Simulation summary

r²SCAN gives InAlP₂(110) with an IrSn₂ overlayer a specific interfacial energy of 0.88 J/m2.
r²SCAN predicts that O-terminated diamond(111) with a RuGa overlayer has a specific interfacial energy of -2.66 J/m2.
r²SCAN gives β-Ga₂O₃(001) with a Ta₃Au overlayer a specific interfacial energy of -1.11 J/m2.
r²SCAN gives VIr on H-terminated diamond(111) a specific interfacial energy of 1.77 J/m2.
r²SCAN gives Gd on AlGaSb2(110) a specific interfacial energy of -2.31 J/m2.
r²SCAN predicts that 3C-SiC(100) with a Nb₃Ir overlayer has a specific interfacial energy of 2.21 J/m2.
r²SCAN gives Ni3Ge on Ge(111) a specific interfacial energy of 0.78 J/m2.
r²SCAN gives AlGaN₂(000-1) with a ZrSi₂ overlayer a specific interfacial energy of 0.50 J/m2.
r²SCAN gives Ge(110) with a Zr₂Ga overlayer a specific interfacial energy of -0.29 J/m2.
r²SCAN predicts that Si(100) with an Er₃Si₅ overlayer, with segregated B has a specific interfacial energy of 0.87 J/m2.
r²SCAN gives CdS(0001) with a CoSi overlayer a specific interfacial energy of 1.70 J/m2.
r²SCAN predicts that ZnO(10-10) with a FeB₄ overlayer has a specific interfacial energy of 1.77 J/m2.
r²SCAN predicts that Si(111) with a Ti₂N overlayer has a specific interfacial energy of 0.98 J/m2.
r²SCAN predicts that CdSe(000-1) with a NbC overlayer has a specific interfacial energy of 0.09 J/m2.
r²SCAN predicts that Ga₂AsSb(001) with a NiB overlayer has a specific interfacial energy of 0.85 J/m2.
r²SCAN predicts that HfN on ZnO(000-1) has a specific interfacial energy of -2.48 J/m2.
r²SCAN predicts that 3C-SiC(100) with a Cu₂Sb overlayer has a specific interfacial energy of 1.67 J/m2.
r²SCAN predicts that Er3Si5 on AlGaSb2(110) has a specific interfacial energy of -0.11 J/m2.
r²SCAN predicts that 4H-SiC(000-1) with a LaZn₅ overlayer has a specific interfacial energy of 1.69 J/m2.
r²SCAN gives Si(110) with a WIr₃ overlayer a specific interfacial energy of 0.68 J/m2.
r²SCAN gives AlGaAs₂(001) with an YPd₃ overlayer a specific interfacial energy of 0.22 J/m2.
r²SCAN predicts that diamond(100) with a RhBi₂ overlayer has a specific interfacial energy of 4.65 J/m2.
r²SCAN gives GaAs(110) with a RhSn overlayer a specific interfacial energy of 0.93 J/m2.
r²SCAN predicts that InP(100) with a Sm overlayer has a specific interfacial energy of -3.92 J/m2.
r²SCAN predicts that Ni3Sn4 on Si(001) has a specific interfacial energy of 0.82 J/m2.
r²SCAN predicts that InGaAs₂(110) with a Nb₃Ge overlayer has a specific interfacial energy of 0.67 J/m2.
r²SCAN gives BaSi6 on Si(001), with segregated B a specific interfacial energy of 0.48 J/m2.
r²SCAN gives GaAs(100) with a VIr overlayer a specific interfacial energy of 1.43 J/m2.
r²SCAN gives InP(100) with a Pd₂Ge overlayer a specific interfacial energy of 0.74 J/m2.
r²SCAN predicts that Si(110) with an ErSb overlayer has a specific interfacial energy of 1.07 J/m2.
r²SCAN gives InP(110) with a Pt overlayer a specific interfacial energy of -1.20 J/m2.
r²SCAN gives GaAs(110) with a Cd overlayer a specific interfacial energy of 0.65 J/m2.